DFT results

With r2SCAN+rVV10, we obtain for the reaction C2H4(g) → C2H4* (addition to dangling bonds; one C atom bonds to each site) at an atom of a step's edge and the lower terrace's nearest (bare C and bare Si) on stepped (0001) surface of 4H-SiC (bilayer step height), all other surface sites capped by H (A = 2.62 nm² per surface cell) a product-state bond length of the newly formed C–C bond of 1.58 Å and a length of the newly formed C-Si bond in the product of 1.91 Å.

With r2SCAN+rVV10, we obtain for the reaction C2H2(g) → C2H2* (addition to dangling bonds; one C atom bonds to each site) at two neighbouring top atoms (bare C and bare C) on otherwise hydrogen-terminated diamond(111) (A = 0.88 nm² per surface cell) a product r(C–C), min of 2 new bonds of 1.54 Å and a length after reaction of the longer of the two C-C bonds formed of 1.54 Å.